| Compound | Space group | Case | lab value | Functional | Remark | Result |
|---|---|---|---|---|---|---|
| Ca3Y | P4/nmm | - | - | optPBE-vdW | - | formation energy from the elements 0.0 eV/atom |
| Hf5Cd3 | P4/mmm, tetragonal | - | - | rSCAN | doubtful: it includes the strain energy of another functional's geometry | formation energy from the elements -0.1 eV/atom |
| 15R-ZnS | - | under uniaxial strain of +1.5% in the [0001] direction | unstrained ZnS (zincblende, F-43m): band gap = 3.7 eV (300 K) | r2SCAN meta-GGA | - | computed energy band gap 2.7 eV |
| Ca2Ni3Ga | R-3m | - | - | SevenNet-l3i5 (machine-learned potential) | - | cell volume per atom 16 Å^3/atom |